DFT results

[r2SCAN+rVV10] bilayer of α-In2Se3-type Ga2Se3 (fourfold side down) on α-In2Se3-type Ga2Se3 (fourfold side up) in AcBbA CbBaC stacking, atomic planes listed from the bottom, A/B/C for anions and a/b/c for cations (remark: not checked against measurements): energy relative to AcBbA BaAcB stacking = -0.93 meV per unit cell, d_int (distance between the layers' facing atomic planes) = 3.283 Å, layer-breathing phonon frequency with the layers treated as rigid = 21.3 cm-1